DFT results

Zr2PtPd (P21/m, No. 11) / r²SCAN / mean Pd-site bond distance (CN = 9): 2.847 Å